| formula | symmetry | case | method | remark | result |
|---|---|---|---|---|---|
| Fe13Si3 | Pm-3m | (110) surface | RPBE | - | RPBE adsorption energy of H -0.723 eV; CO adsorption energy (RPBE) -1.85 eV; RPBE adsorption energy of H relative to that of CO 1.13 eV |
| red ZnP2 | - | Na_i center | a hydrogen-like model (on r2SCAN's band mass) | a hydrogen-like estimate | donor level below the CBM (DD-RSH-CAM) 0.16 eV; depth of the deepest CTL from the closest band edge (DD-RSH-CAM functional) 0.16 eV |